DFT results

## EtOH adsorbed on α-cristobalite SiO2(101) with 4.9 OCH3 per nm², coverage 0.61 per nm², intact
ωB97M-V//r2SCAN+rVV10 results
remark: not checked against measurements; distant slab atoms move, so it may depend on the cell's size
adsorption energy, defined as E(adsorbate/surface) − E(surface) − E(free adsorbate): -0.54 eV

## H2O adsorbed on Mo(321) precovered with 7.2 Cl per nm², 1.11 nm² cell
r2SCAN+rVV10//rev-vdW-DF2 results
remark: the same calculation in rev-vdW-DF2 missed its lab check on clean surfaces
energy of adsorption (negative = exothermic): -0.87 eV
ΔE_ads relative to the clean surface (positive = weaker adsorption): 0.11 eV

## PF3 on (010)-oriented NiSi with a mixed Ni/Si terminating layer (crystal axes chosen so that b < a < c)
RPBE//rev-vdW-DF2 results
remark: the same calculation in rev-vdW-DF2 missed its lab check
energy of adsorption (negative = exothermic): -0.49 eV
formation energy referenced to gas-phase HF, PH3 and H2: -1.51 eV

## I adatom on acetylacetonate-covered Ru(0001) (2.5 ligands nm⁻²), 1.59 nm² cell, acac: acetylacetonate
rev-vdW-DF2 results
remark: this method missed its lab check on clean surfaces
energy of adsorption (negative = exothermic): -3.40 eV